1. BaSrHfTiO6 (space group Pmm2): MACE-MPA-0 (machine-learned potential) (remark: doubtful: the cell and its end members may not have kept one structure) ΔH_mix relative to BaSrTi₂O₆ (Cm) and BaSrHf₂O₆ (Cm) 4.676 meV/atom